compound	functional	remark	free-atom-referenced adsorption energy once the atom has entered or restructured the surface [eV]
a single Ru adatom on Cu(100) with Mg in a quarter of its top layer	r2SCAN+rVV10	this method missed its lab check on metal adatoms; the added element's arrangement is assumed; one such structure, met by chance	-4.862